Relaxed structures from a DFT study of Al substituting for Si at the coincidence interface of C54 TiSi2(001) with bcc Ta(110)

They can include metastable forms and reference structures, such as a clean host or a free molecule. Learned potentials proposed many of the starting structures, and made any amorphous part.

A periodic cell (AlSi71Ta60Ti36), relaxed in r2SCAN with the first 33 atoms held:
168
Lattice="7.1153 4.1324 0 -7.2 12.3972 0 -0.6965 -0.1469 22.2986" pbc="T T T"
Ta 2.035 4.507 18.835
Ta 0.564 1.54 19.219
Ta -2.115 6.433 19.221
Ta 0.659 7.025 19.24
Ta 3.507 7.469 19.218
Ta -0.79 9.544 19.167
Ta -2.353 11.867 19.162
Ta -3.794 14.383 19.241
Ta -1.022 14.981 19.207
Ta -0.773 4.052 19.287
Ta 4.842 4.965 19.277
Ta -3.633 8.828 19.296
Ta 0.491 12.584 19.294
Ta 2.095 10.055 19.424
Ta -5.242 11.346 19.424
Si 4.44 3.232 21.324
Si -0.367 5.791 21.334
Si -2.848 10.268 21.32
Si -0.292 11.151 21.319
Si 2.057 1.671 21.457
Si -0.278 2.968 21.527
Ti 2.036 4.512 21.451
Si 4.355 6.055 21.519
Si -3.042 7.256 21.472
Si 2.013 7.353 21.452
Si -0.079 14.169 21.454
Ti -0.282 0.277 21.595
Ti -2.762 4.611 21.595
Ti -0.439 8.493 21.567
Ti -2.695 12.928 21.564
Ti -5.122 8.642 21.68
Si 1.973 9.988 21.915
Si -5.097 11.433 21.916
Si 3.981 4.001 1.298
Si 1.487 5.328 1.295
Ti -0.86 6.71 1.334
Ti -0.871 15.022 1.309
Ti 1.577 2.579 1.395
Si -0.772 3.971 1.385
Si 6.24 5.371 1.369
Ti 3.89 6.753 1.391
Si 1.534 8.118 1.372
Si -0.926 9.453 1.364
Si -0.8 12.28 1.352
Si -3.269 13.611 1.379
Si -3.205 8.129 1.484
Si 3.904 9.462 1.519
Ti -3.156 10.849 1.526
Ti 1.428 10.884 1.516
Si -5.632 12.275 1.517
Si 1.467 13.601 1.468
Ti -0.839 2.6 3.548
Ti 3.923 2.62 3.513
Si 1.58 4.011 3.497
Si 6.331 3.997 3.496
Si -0.9 5.339 3.548
Si 3.861 5.326 3.49
Ti 1.524 6.714 3.489
Si -0.828 8.13 3.508
Ti -0.856 10.876 3.526
Si -0.902 13.626 3.481
Si 1.519 1.239 3.587
Ti -3.208 6.726 3.608
Si 3.94 8.112 3.59
Si 1.497 9.438 3.564
Si -3.251 9.465 3.626
Ti -5.604 10.867 3.591
Si -3.209 12.289 3.58
Si 1.563 12.265 3.59
Ti 0.349 4.636 5.648
Ti 5.091 4.685 5.626
Si 2.745 6.06 5.627
Si 0.31 7.454 5.614
Si -6.865 11.603 5.643
Ti 0.318 12.956 5.642
Si -2.051 14.281 5.614
Si 0.384 1.938 5.713
Si -2.074 3.285 5.725
Si 2.682 3.272 5.661
Si -4.415 7.436 5.691
Ti -2.015 8.799 5.731
Ti 2.71 8.796 5.715
Si -4.373 10.223 5.707
Si 0.378 10.227 5.651
Si -2.08 11.53 5.71
Ti -4.445 12.935 5.695
Si -1.982 6.056 5.807
Si 0.293 6.116 7.606
Si 5.146 3.241 7.652
Si 0.306 14.372 7.681
Si 2.761 1.926 7.83
Ti 2.548 4.693 7.8
Si 5.075 6.026 7.813
Si 2.608 7.323 7.832
Ti -4.309 8.82 7.786
Ti 0.472 8.904 7.78
Si 2.821 10.284 7.795
Si 0.342 11.592 7.787
Ti 0.362 0.528 7.868
Si 0.213 3.259 7.899
Si -1.896 10.189 7.896
Si -4.442 11.561 7.864
Ti -2.047 12.958 7.86
Ti -2.117 4.621 8.024
Al -1.908 7.466 8.17
Si 3.977 3.85 9.574
Si -5.67 9.582 9.608
Ti 0.669 7.009 9.85
Si 2.734 8.792 9.822
Ti 1.447 2.293 9.946
Ti 1.573 11.048 9.922
Ti -0.9 14.978 9.859
Ti 3.832 6.524 9.979
Ti -3.103 11.091 9.961
Si 6.07 5.192 10.092
Si -5.641 12.025 10.137
Si -0.639 12.361 10.073
Si -3.248 13.773 10.136
Si -0.861 3.825 10.238
Si -0.608 9.426 10.163
Si -1.83 6.12 10.312
Si -3.533 8.587 10.376
Si 1.881 4.751 10.467
Ta 4.156 3.543 12.082
Ta -5.858 9.81 12.109
Ta -2.932 4.802 12.211
Ta -1.462 7.879 12.228
Ta 1.326 8.573 12.154
Ta -1.484 2.386 12.309
Ta -0.101 5.482 12.275
Ta -0.188 10.968 12.256
Ta -7.258 12.327 12.291
Ta -4.439 12.873 12.267
Ta -1.639 13.416 12.284
Ta -4.358 7.271 12.405
Ta 1.33 3.062 12.472
Ta 2.725 6.097 12.473
Ta -3.007 10.269 12.453
Ta 0.606 1.401 14.641
Ta -0.799 3.954 14.622
Ta 2.062 4.496 14.625
Ta 4.888 5.028 14.575
Ta -2.225 6.412 14.592
Ta 0.611 7.024 14.579
Ta 3.506 7.59 14.629
Ta -0.846 9.453 14.606
Ta 1.981 9.996 14.633
Ta -5.172 11.33 14.598
Ta -2.31 11.934 14.634
Ta 0.554 12.473 14.591
Ta -3.725 14.391 14.565
Ta -0.902 14.94 14.593
Ta -3.726 8.878 14.65
Ta -1.508 2.425 16.927
Ta 1.303 2.918 16.863
Ta 4.185 3.507 16.87
Ta -2.925 4.934 16.911
Ta -0.107 5.495 16.887
Ta 2.797 6.079 16.855
Ta -1.52 7.942 16.894
Ta 1.329 8.56 16.92
Ta -3.031 10.399 16.914
Ta -0.134 10.999 16.911
Ta -7.308 12.321 16.896
Ta -4.471 12.835 16.924
Ta -1.617 13.446 16.879
Ta -4.411 7.388 16.965
Ta -5.861 9.862 16.954

A periodic cell (AlSi71Ta60Ti36), relaxed in r2SCAN with the first 33 atoms held:
168
Lattice="7.1153 4.1324 0 -7.2 12.3972 0 -0.6965 -0.1469 22.2986" pbc="T T T"
Ta 2.035 4.507 18.835
Ta 0.564 1.54 19.219
Ta -2.115 6.433 19.221
Ta 0.659 7.025 19.24
Ta 3.507 7.469 19.218
Ta -0.79 9.544 19.167
Ta -2.353 11.867 19.162
Ta -3.794 14.383 19.241
Ta -1.022 14.981 19.207
Ta -0.773 4.052 19.287
Ta 4.842 4.965 19.277
Ta -3.633 8.828 19.296
Ta 0.491 12.584 19.294
Ta 2.095 10.055 19.424
Ta -5.242 11.346 19.424
Si 4.44 3.232 21.324
Si -0.367 5.791 21.334
Si -2.848 10.268 21.32
Si -0.292 11.151 21.319
Si 2.057 1.671 21.457
Si -0.278 2.968 21.527
Ti 2.036 4.512 21.451
Si 4.355 6.055 21.519
Si -3.042 7.256 21.472
Si 2.013 7.353 21.452
Si -0.079 14.169 21.454
Ti -0.282 0.277 21.595
Ti -2.762 4.611 21.595
Ti -0.439 8.493 21.567
Ti -2.695 12.928 21.564
Ti -5.122 8.642 21.68
Si 1.973 9.988 21.915
Si -5.097 11.433 21.916
Si 3.982 3.99 1.292
Si 1.49 5.319 1.287
Ti -0.855 6.709 1.331
Ti -0.87 15.011 1.31
Ti 1.577 2.567 1.388
Si -0.774 3.961 1.375
Si 6.243 5.362 1.365
Ti 3.892 6.748 1.388
Si 1.539 8.118 1.369
Si -0.922 9.45 1.371
Si -0.796 12.271 1.353
Si -3.268 13.599 1.38
Si -3.2 8.126 1.484
Si 3.909 9.46 1.517
Ti -3.155 10.839 1.53
Ti 1.433 10.878 1.522
Si -5.632 12.261 1.519
Si 1.469 13.595 1.471
Ti -0.825 2.589 3.536
Ti 3.938 2.609 3.507
Si 1.597 3.998 3.479
Si 6.341 3.987 3.49
Si -0.88 5.328 3.513
Si 3.876 5.313 3.477
Ti 1.535 6.704 3.474
Si -0.814 8.125 3.515
Ti -0.841 10.87 3.536
Si -0.89 13.615 3.485
Si 1.533 1.228 3.583
Ti -3.202 6.721 3.606
Si 3.946 8.103 3.583
Si 1.506 9.428 3.57
Si -3.235 9.455 3.639
Ti -5.587 10.854 3.6
Si -3.196 12.277 3.584
Si 1.578 12.262 3.594
Si 2.687 3.248 5.646
Ti 0.355 4.608 5.606
Ti 5.093 4.665 5.618
Si 2.752 6.038 5.603
Si 0.347 7.431 5.601
Si -6.858 11.593 5.635
Ti 0.325 12.936 5.649
Si -2.042 14.271 5.617
Si 0.394 1.923 5.706
Si -2.063 3.25 5.702
Si -4.418 7.424 5.696
Ti 2.732 8.789 5.719
Si -4.365 10.193 5.734
Si 0.4 10.213 5.672
Si -2.075 11.521 5.717
Ti -4.439 12.916 5.696
Si -1.964 6.029 5.753
Ti -1.997 8.781 5.761
Si 0.323 6.019 7.575
Si 5.125 3.24 7.657
Si 0.285 14.375 7.665
Si 2.764 1.915 7.83
Ti 2.573 4.67 7.772
Si 5.088 6.012 7.8
Si 2.613 7.297 7.809
Ti -4.229 8.782 7.831
Ti 0.44 8.863 7.801
Si 2.791 10.255 7.814
Si 0.353 11.576 7.81
Ti 0.367 0.514 7.862
Si 0.222 3.252 7.877
Ti -2.089 4.61 7.925
Si -1.807 7.355 7.908
Si -1.87 10.22 7.93
Si -4.433 11.551 7.871
Ti -2.04 12.952 7.866
Si 3.96 3.866 9.582
Si -5.704 9.573 9.581
Ti 0.354 6.937 9.825
Si 2.565 8.696 9.819
Ti 1.431 2.297 9.942
Ti 3.825 6.526 9.949
Ti -0.898 14.985 9.854
Ti 1.61 11.045 9.961
Ti -3.089 11.129 9.975
Si 6.06 5.212 10.066
Si -5.638 12.033 10.136
Si -0.629 12.356 10.093
Si -3.254 13.801 10.136
Si -0.906 3.993 10.208
Al -2.478 6.475 10.152
Si -0.673 9.439 10.2
Si 1.807 4.771 10.426
Si -3.622 8.741 10.505
Ta 4.134 3.564 12.081
Ta -5.865 9.838 12.098
Ta -3.018 4.805 12.192
Ta 1.252 8.568 12.17
Ta -1.511 2.427 12.258
Ta -0.197 5.523 12.263
Ta -1.508 7.939 12.293
Ta -0.196 10.989 12.282
Ta -7.281 12.361 12.276
Ta -4.463 12.916 12.263
Ta -1.652 13.442 12.286
Ta 2.666 6.112 12.434
Ta 1.292 3.104 12.458
Ta -4.368 7.289 12.452
Ta -3.024 10.348 12.516
Ta 0.584 1.429 14.627
Ta -0.83 3.972 14.591
Ta 2.039 4.516 14.61
Ta 4.866 5.054 14.553
Ta -2.263 6.415 14.614
Ta 0.573 7.031 14.571
Ta 3.471 7.592 14.602
Ta -0.864 9.479 14.641
Ta -5.19 11.359 14.596
Ta 0.541 12.5 14.603
Ta -3.747 14.423 14.561
Ta -0.919 14.972 14.583
Ta -3.743 8.898 14.692
Ta 1.956 10 14.651
Ta -2.322 11.972 14.653
Ta 2.778 6.086 16.846
Ta -1.517 2.434 16.916
Ta 1.288 2.931 16.858
Ta 4.173 3.525 16.864
Ta -2.939 4.931 16.911
Ta -0.125 5.498 16.881
Ta -1.537 7.948 16.908
Ta 1.314 8.56 16.927
Ta -3.043 10.417 16.929
Ta -0.142 11.012 16.921
Ta -7.319 12.338 16.89
Ta -4.484 12.853 16.923
Ta -1.627 13.467 16.881
Ta -4.422 7.393 16.978
Ta -5.87 9.879 16.958

A periodic cell (AlSi71Ta60Ti36), relaxed in r2SCAN with the first 33 atoms held:
168
Lattice="7.1153 4.1324 0 -7.2 12.3972 0 -0.6965 -0.1469 22.2986" pbc="T T T"
Ta 2.035 4.507 18.835
Ta 0.564 1.54 19.219
Ta -2.115 6.433 19.221
Ta 0.659 7.025 19.24
Ta 3.507 7.469 19.218
Ta -0.79 9.544 19.167
Ta -2.353 11.867 19.162
Ta -3.794 14.383 19.241
Ta -1.022 14.981 19.207
Ta -0.773 4.052 19.287
Ta 4.842 4.965 19.277
Ta -3.633 8.828 19.296
Ta 0.491 12.584 19.294
Ta 2.095 10.055 19.424
Ta -5.242 11.346 19.424
Si 4.44 3.232 21.324
Si -0.367 5.791 21.334
Si -2.848 10.268 21.32
Si -0.292 11.151 21.319
Si 2.057 1.671 21.457
Si -0.278 2.968 21.527
Ti 2.036 4.512 21.451
Si 4.355 6.055 21.519
Si -3.042 7.256 21.472
Si 2.013 7.353 21.452
Si -0.079 14.169 21.454
Ti -0.282 0.277 21.595
Ti -2.762 4.611 21.595
Ti -0.439 8.493 21.567
Ti -2.695 12.928 21.564
Ti -5.122 8.642 21.68
Si 1.973 9.988 21.915
Si -5.097 11.433 21.916
Si 3.979 3.994 1.296
Si 1.486 5.32 1.29
Ti -0.861 6.707 1.33
Ti -0.874 15.014 1.31
Ti 1.574 2.57 1.39
Si -0.776 3.961 1.38
Si 6.238 5.362 1.368
Ti 3.887 6.746 1.389
Si 1.533 8.114 1.371
Si -0.928 9.447 1.368
Si -0.802 12.273 1.353
Si -3.272 13.603 1.377
Si -3.207 8.124 1.484
Si 3.905 9.455 1.516
Ti -3.159 10.839 1.53
Ti 1.427 10.877 1.518
Si -5.635 12.266 1.518
Si 1.464 13.596 1.468
Ti -0.84 2.589 3.545
Ti 3.923 2.611 3.508
Si 1.581 4.001 3.487
Si 6.329 3.99 3.497
Si -0.897 5.327 3.522
Si 3.861 5.316 3.485
Ti 1.52 6.704 3.481
Si -0.828 8.123 3.516
Ti -0.856 10.869 3.529
Si -0.903 13.618 3.482
Si 1.518 1.232 3.583
Ti -3.216 6.718 3.6
Si 3.934 8.101 3.586
Si 1.49 9.427 3.565
Si -3.247 9.453 3.639
Ti -5.601 10.856 3.596
Si -3.212 12.28 3.579
Si 1.562 12.262 3.59
Si 2.678 3.26 5.649
Ti 0.343 4.622 5.625
Ti 5.084 4.673 5.627
Si 2.735 6.049 5.622
Si 0.314 7.411 5.611
Si -6.868 11.585 5.643
Ti 0.31 12.939 5.645
Si -2.054 14.276 5.614
Si 0.38 1.927 5.712
Si -2.077 3.26 5.712
Si -4.439 7.416 5.686
Ti 2.707 8.786 5.713
Si -4.38 10.199 5.722
Si 0.373 10.207 5.66
Si -2.088 11.525 5.706
Ti -4.452 12.92 5.689
Si -1.977 6.033 5.761
Ti -2.017 8.772 5.766
Si 0.248 6.036 7.622
Si 5.136 3.236 7.659
Si 0.292 14.359 7.684
Si 2.766 1.921 7.808
Ti 2.561 4.68 7.783
Si 5.067 6.031 7.823
Si 2.559 7.314 7.825
Ti -4.25 8.781 7.806
Ti 0.379 8.857 7.777
Si 2.753 10.256 7.801
Si 0.339 11.574 7.799
Ti 0.358 0.512 7.865
Si 0.211 3.261 7.88
Ti -2.158 4.641 7.941
Si -1.899 10.232 7.899
Si -4.441 11.552 7.861
Ti -2.048 12.951 7.855
Si -1.96 7.31 8.038
Si 3.962 3.851 9.58
Si -5.653 9.573 9.603
Ti 0.602 7.015 9.845
Si 2.719 8.78 9.808
Ti 1.502 2.272 9.933
Ti 1.577 11.043 9.947
Ti -0.893 14.991 9.861
Ti 3.787 6.505 9.973
Ti -3.117 11.082 9.958
Si 6.068 5.239 10.088
Si -5.646 12.017 10.143
Si -0.643 12.362 10.075
Si -3.222 13.77 10.13
Al -0.779 3.892 10.184
Si -0.627 9.456 10.19
Si -1.93 6.269 10.329
Si -3.506 8.586 10.377
Si 1.829 4.751 10.47
Ta 4.131 3.537 12.082
Ta -5.85 9.838 12.106
Ta -2.933 4.81 12.18
Ta 1.326 8.588 12.152
Ta -1.511 2.392 12.324
Ta -0.117 5.54 12.298
Ta -1.461 7.94 12.264
Ta -0.17 10.993 12.271
Ta -7.272 12.337 12.288
Ta -4.446 12.892 12.264
Ta -1.634 13.431 12.285
Ta -4.337 7.285 12.406
Ta 1.286 3.077 12.465
Ta 2.705 6.102 12.469
Ta -3.006 10.303 12.458
Ta 0.595 1.413 14.636
Ta -0.806 3.966 14.62
Ta 2.053 4.51 14.628
Ta 4.874 5.034 14.576
Ta -2.228 6.424 14.6
Ta 0.613 7.045 14.59
Ta 3.503 7.602 14.623
Ta -0.841 9.477 14.62
Ta 1.983 10.015 14.636
Ta -5.175 11.344 14.595
Ta -2.311 11.952 14.636
Ta 0.558 12.492 14.597
Ta -3.736 14.405 14.562
Ta -0.907 14.952 14.592
Ta -3.722 8.897 14.656
Ta -1.512 2.432 16.927
Ta 1.297 2.923 16.864
Ta 4.18 3.512 16.868
Ta -2.927 4.939 16.912
Ta -0.111 5.5 16.889
Ta 2.794 6.086 16.855
Ta -1.519 7.952 16.9
Ta 1.331 8.567 16.924
Ta -3.032 10.41 16.916
Ta -0.132 11.009 16.915
Ta -7.312 12.327 16.895
Ta -4.475 12.845 16.921
Ta -1.619 13.455 16.88
Ta -4.409 7.397 16.967
Ta -5.86 9.871 16.956

A periodic cell (AlSi71Ta60Ti36), relaxed in r2SCAN with the first 33 atoms held:
168
Lattice="7.1153 4.1324 0 -7.2 12.3972 0 -0.6965 -0.1469 22.2986" pbc="T T T"
Ta 2.035 4.507 18.835
Ta 0.564 1.54 19.219
Ta -2.115 6.433 19.221
Ta 0.659 7.025 19.24
Ta 3.507 7.469 19.218
Ta -0.79 9.544 19.167
Ta -2.353 11.867 19.162
Ta -3.794 14.383 19.241
Ta -1.022 14.981 19.207
Ta -0.773 4.052 19.287
Ta 4.842 4.965 19.277
Ta -3.633 8.828 19.296
Ta 0.491 12.584 19.294
Ta 2.095 10.055 19.424
Ta -5.242 11.346 19.424
Si 4.44 3.232 21.324
Si -0.367 5.791 21.334
Si -2.848 10.268 21.32
Si -0.292 11.151 21.319
Si 2.057 1.671 21.457
Si -0.278 2.968 21.527
Ti 2.036 4.512 21.451
Si 4.355 6.055 21.519
Si -3.042 7.256 21.472
Si 2.013 7.353 21.452
Si -0.079 14.169 21.454
Ti -0.282 0.277 21.595
Ti -2.762 4.611 21.595
Ti -0.439 8.493 21.567
Ti -2.695 12.928 21.564
Ti -5.122 8.642 21.68
Si 1.973 9.988 21.915
Si -5.097 11.433 21.916
Si 3.979 3.993 1.295
Si 1.485 5.319 1.288
Ti -0.861 6.705 1.328
Ti -0.875 15.014 1.309
Ti 1.574 2.569 1.39
Si -0.776 3.961 1.381
Si 6.238 5.362 1.368
Ti 3.886 6.746 1.389
Si 1.532 8.115 1.369
Si -0.929 9.449 1.364
Si -0.803 12.273 1.352
Si -3.272 13.602 1.378
Si -3.208 8.122 1.486
Si 3.903 9.457 1.518
Ti -3.16 10.839 1.528
Ti 1.426 10.878 1.517
Si -5.635 12.264 1.517
Si 1.463 13.595 1.468
Ti -0.842 2.591 3.546
Ti 3.921 2.611 3.508
Si 1.582 4 3.486
Si 6.328 3.989 3.495
Si -0.898 5.327 3.524
Si 3.862 5.315 3.484
Ti 1.523 6.702 3.474
Si -0.832 8.125 3.506
Ti -0.857 10.87 3.527
Si -0.903 13.617 3.483
Si 1.516 1.23 3.582
Ti -3.212 6.717 3.609
Si 3.937 8.103 3.587
Si 1.493 9.429 3.562
Si -3.249 9.454 3.635
Ti -5.604 10.856 3.595
Si -3.213 12.278 3.577
Si 1.561 12.262 3.591
Ti 0.341 4.613 5.62
Ti 5.085 4.676 5.624
Si 2.735 6.043 5.614
Si 0.315 7.421 5.584
Si -6.87 11.585 5.642
Ti 0.309 12.936 5.649
Si -2.057 14.274 5.611
Si 0.38 1.927 5.71
Si -2.083 3.268 5.723
Si 2.678 3.258 5.653
Si -4.439 7.417 5.691
Ti 2.707 8.785 5.712
Si -4.381 10.197 5.719
Si 0.371 10.209 5.652
Si -2.091 11.525 5.705
Ti -4.453 12.923 5.686
Si -1.976 6.033 5.791
Ti -2.019 8.771 5.755
Si 0.272 6.059 7.574
Si 5.133 3.232 7.653
Ti 0.407 8.838 7.736
Si 0.29 14.359 7.684
Si 2.753 1.918 7.821
Ti 2.549 4.679 7.787
Si 5.067 6.02 7.806
Si 2.584 7.303 7.816
Ti -4.259 8.78 7.811
Si 2.77 10.254 7.797
Si -4.459 11.554 7.842
Si 0.341 11.557 7.817
Ti 0.349 0.518 7.862
Si 0.204 3.259 7.894
Si -1.91 10.229 7.888
Ti -2.054 12.958 7.854
Ti -2.124 4.65 8.019
Si -1.882 7.389 8.071
Si 3.972 3.858 9.575
Si -5.668 9.568 9.605
Ti 0.558 6.962 9.816
Si 2.612 8.736 9.796
Ti 1.444 2.292 9.937
Ti -3.179 11.118 9.943
Ti -0.903 14.97 9.861
Ti 3.821 6.527 9.96
Ti 1.623 11.055 9.959
Si 6.065 5.207 10.079
Al -0.801 9.481 10.149
Si -5.669 12.029 10.134
Si -0.654 12.3 10.081
Si -3.244 13.787 10.135
Si -0.872 3.913 10.23
Si -1.982 6.313 10.344
Si -3.51 8.635 10.427
Si 1.855 4.756 10.452
Ta 4.142 3.545 12.081
Ta 1.292 8.588 12.143
Ta -5.823 9.86 12.107
Ta -2.968 4.815 12.167
Ta -1.499 2.41 12.279
Ta -0.13 5.502 12.266
Ta -1.475 7.897 12.337
Ta -0.151 11.012 12.321
Ta -7.27 12.347 12.284
Ta -4.442 12.889 12.261
Ta -1.626 13.44 12.284
Ta -4.341 7.296 12.435
Ta 1.309 3.078 12.461
Ta 2.701 6.114 12.454
Ta -2.965 10.315 12.46
Ta 0.597 1.417 14.633
Ta -0.807 3.959 14.604
Ta 2.054 4.506 14.614
Ta 4.878 5.043 14.562
Ta -2.235 6.407 14.617
Ta 0.61 7.032 14.577
Ta 3.498 7.598 14.613
Ta -0.842 9.475 14.644
Ta 1.975 10.007 14.642
Ta -5.169 11.35 14.595
Ta -2.306 11.959 14.639
Ta 0.566 12.501 14.611
Ta -3.732 14.41 14.562
Ta -0.905 14.963 14.59
Ta -3.721 8.896 14.675
Ta 2.791 6.084 16.848
Ta -1.512 2.43 16.92
Ta 1.298 2.926 16.86
Ta 4.18 3.518 16.867
Ta -2.93 4.932 16.912
Ta -0.111 5.494 16.885
Ta -1.521 7.946 16.909
Ta 1.33 8.561 16.927
Ta -3.031 10.411 16.923
Ta -0.131 11.008 16.925
Ta -7.313 12.332 16.893
Ta -4.474 12.847 16.92
Ta -1.619 13.461 16.881
Ta -4.411 7.394 16.974
Ta -5.858 9.876 16.958

A periodic cell (AlSi71Ta60Ti36), relaxed in r2SCAN with the first 33 atoms held:
168
Lattice="7.1153 4.1324 0 -7.2 12.3972 0 -0.6965 -0.1469 22.2986" pbc="T T T"
Ta 2.035 4.507 18.835
Ta 0.564 1.54 19.219
Ta -2.115 6.433 19.221
Ta 0.659 7.025 19.24
Ta 3.507 7.469 19.218
Ta -0.79 9.544 19.167
Ta -2.353 11.867 19.162
Ta -3.794 14.383 19.241
Ta -1.022 14.981 19.207
Ta -0.773 4.052 19.287
Ta 4.842 4.965 19.277
Ta -3.633 8.828 19.296
Ta 0.491 12.584 19.294
Ta 2.095 10.055 19.424
Ta -5.242 11.346 19.424
Si 4.44 3.232 21.324
Si -0.367 5.791 21.334
Si -2.848 10.268 21.32
Si -0.292 11.151 21.319
Si 2.057 1.671 21.457
Si -0.278 2.968 21.527
Ti 2.036 4.512 21.451
Si 4.355 6.055 21.519
Si -3.042 7.256 21.472
Si 2.013 7.353 21.452
Si -0.079 14.169 21.454
Ti -0.282 0.277 21.595
Ti -2.762 4.611 21.595
Ti -0.439 8.493 21.567
Ti -2.695 12.928 21.564
Ti -5.122 8.642 21.68
Si 1.973 9.988 21.915
Si -5.097 11.433 21.916
Si 3.978 3.995 1.294
Si 1.486 5.325 1.291
Ti -0.86 6.71 1.331
Ti -0.871 15.013 1.302
Ti 1.574 2.573 1.393
Si -0.773 3.966 1.38
Si 6.239 5.365 1.363
Ti 3.888 6.752 1.386
Si 1.536 8.115 1.374
Si -0.926 9.452 1.366
Si -0.8 12.275 1.353
Si -3.273 13.605 1.379
Si -3.206 8.126 1.486
Si 3.903 9.458 1.518
Ti -3.159 10.844 1.532
Ti 1.428 10.879 1.518
Si -5.633 12.272 1.52
Si 1.465 13.597 1.467
Ti -0.838 2.593 3.54
Ti 3.924 2.618 3.512
Si 1.582 4.004 3.496
Si 6.338 3.986 3.478
Si -0.89 5.331 3.527
Si 3.858 5.327 3.475
Ti 1.528 6.709 3.489
Si -0.83 8.13 3.512
Ti -0.856 10.874 3.53
Si -0.904 13.62 3.48
Si 1.517 1.239 3.595
Ti -3.21 6.721 3.606
Si 3.944 8.104 3.593
Si 1.497 9.432 3.567
Si -3.247 9.458 3.64
Ti -5.599 10.857 3.594
Si -3.213 12.284 3.587
Si 1.564 12.264 3.589
Ti 0.35 4.634 5.636
Ti 5.085 4.648 5.566
Si 2.762 6.047 5.649
Si 0.322 7.445 5.595
Si -6.869 11.586 5.639
Ti 0.311 12.943 5.642
Si -2.058 14.279 5.616
Si 0.335 1.921 5.73
Si -2.071 3.275 5.709
Si 2.671 3.258 5.657
Si -4.434 7.425 5.687
Ti 2.709 8.792 5.72
Si -4.379 10.205 5.723
Si 0.376 10.215 5.659
Si -2.086 11.532 5.713
Ti -4.457 12.924 5.704
Si -1.972 6.037 5.779
Ti -2.014 8.783 5.764
Si 5.141 3.271 7.64
Si 0.265 6.111 7.589
Si 0.286 14.362 7.679
Si 2.749 1.928 7.839
Ti 2.47 4.663 7.808
Al 5.01 5.989 7.831
Ti -4.249 8.787 7.808
Ti 0.389 8.864 7.776
Si 2.753 10.265 7.804
Si 0.336 11.582 7.794
Ti 0.388 0.501 7.873
Si 0.187 3.258 7.889
Si 2.604 7.312 7.855
Si -1.897 10.236 7.904
Si -4.443 11.551 7.872
Ti -2.059 12.964 7.862
Ti -2.141 4.681 8.015
Si -1.963 7.338 8.04
Si 3.974 3.904 9.562
Si -5.653 9.585 9.597
Ti 0.609 7.005 9.841
Si 2.686 8.811 9.822
Ti 1.401 2.3 9.945
Ti 1.563 11.064 9.942
Ti -0.909 14.987 9.853
Ti -3.106 11.092 9.968
Si 6.024 5.21 10.12
Ti 3.768 6.558 10.06
Si -5.637 12.025 10.142
Si -0.636 12.375 10.076
Si -3.272 13.789 10.13
Si -0.956 3.85 10.213
Si -0.629 9.444 10.189
Si -1.92 6.23 10.311
Si -3.508 8.587 10.375
Si 1.853 4.751 10.479
Ta 4.158 3.562 12.074
Ta -5.862 9.826 12.1
Ta -2.947 4.812 12.202
Ta -1.466 7.904 12.246
Ta 1.321 8.575 12.154
Ta -1.491 2.41 12.322
Ta -0.133 5.487 12.262
Ta -0.183 10.986 12.264
Ta -7.26 12.346 12.286
Ta -4.441 12.881 12.266
Ta -1.645 13.43 12.275
Ta -4.355 7.282 12.399
Ta 1.331 3.068 12.486
Ta 2.698 6.09 12.498
Ta -3.008 10.287 12.457
Ta 0.6 1.408 14.643
Ta -0.807 3.964 14.621
Ta 2.053 4.501 14.63
Ta 4.883 5.034 14.582
Ta -2.234 6.419 14.598
Ta 0.601 7.032 14.581
Ta 3.499 7.6 14.635
Ta -0.845 9.468 14.614
Ta 1.977 10.009 14.632
Ta -5.176 11.338 14.595
Ta -2.312 11.946 14.633
Ta 0.553 12.486 14.591
Ta -3.727 14.401 14.563
Ta -0.904 14.95 14.587
Ta -3.728 8.89 14.652
Ta -1.513 2.429 16.928
Ta 1.298 2.921 16.865
Ta 4.183 3.511 16.872
Ta -2.929 4.938 16.914
Ta -0.112 5.5 16.888
Ta 2.791 6.084 16.857
Ta -1.521 7.949 16.895
Ta 1.327 8.565 16.922
Ta -3.033 10.406 16.915
Ta -0.135 11.006 16.912
Ta -7.311 12.325 16.895
Ta -4.473 12.84 16.923
Ta -1.62 13.453 16.877
Ta -4.412 7.394 16.965
Ta -5.862 9.867 16.955
